DFT results

Calculations on CeO₂ (111) covered by hexagonal BN (0001) with r²SCAN+rVV10 yield a work per unit area to separate the interface into two free surfaces of 0.38 J/m2, a shortest film–substrate distance of 1.55 Å and an interface dipole potential of 0.74 eV. With r²SCAN+rVV10, we obtain for FeS₂ (100) covered by NbGa₃ (001) a shortest film–substrate distance of 2.43 Å and an interface dipole potential of -0.42 eV. With r²SCAN+rVV10, we obtain for Fm-3m Xe(100) on Fm-3m ScN(100) a work per unit area to separate the interface into two free surfaces of 0.20 J/m2, a shortest film–substrate distance of 3.43 Å and an interface dipole potential of -0.51 eV. With r²SCAN+rVV10, we obtain for Ir(111) on YSi(111) (CrB structure) an interface distance d_int of 1.88 Å.